{"formula": "m-hafnium dioxide", "case": "W–Sn defect pair (WHf–SnHf), charge +2, atom: O with 1 W at 2.04 Å, 1 Sn at 2.09 Å and 1 Hf at 2.14 Å, 2.0 Å from the defect", "xc": "r2SCAN", "Bader charge of O (ground state) [e]": -1.21, "change in the Bader charge of O (from the perfect crystal) [e]": 0.08}